Computed values

Q: What does r2SCAN ΔSCF give for As on N's site next to Li on Ga's site in wurtzite GaN [P63mc] (charge -2, atom: Li with 4 N at 2.00 to 2.59 Å, 1 As at 2.26 Å and 3 Ga at 2.73 Å, part of the defect) (remark: such values missed their lab check, which had only other elements)?
A: The ΔEB(Li 1s) relative to Li_Ga (q = -2) is 0.19 eV, the initial-state contribution to the Li 1s core-level shift relative to substitutional Li on the Ga site in charge state -2 is 0.49 eV and the final-state component of the Li 1s CLS (vs. Li_Ga with q = -2) is -0.30 eV.